Computed values

Experiment gives Ba5Ta4O15 (P-3m1) a band gap of 3.9 eV (layered perovskite type, powder).
Q: What does DD-PBE0 give for Ba5Ta4O15 (space group P-3m1)?
A: The calculated largest energy gap near the Fermi level is 5.132 eV and the calculated energy gap between occupied and unoccupied states is 5.132 eV.

Q: What does r2SCAN give for NpNi₂ (space group C2/m)?
A: The D(E) averaged from about 0.4 eV below to about 0.4 eV above E_F is 1.086 states/eV per atom and the maximum local spin moment is 3.544 μ_B.

Q: What does HISS give for LiTlHgTe2 (space group C2/m)?
A: The calculated min. direct gap is 1.506 eV and the directional harmonic mean hole mass ⟨1/m_h*⟩⁻¹ is 0.405 m_e.

Q: What does r2SCAN give for the neutral H interstitial (Hᵢ) in ZrVO₄ (space group P2/c) (24-atom cell)?
A: The displacement d_max of the most displaced host atom is 0.183 Å.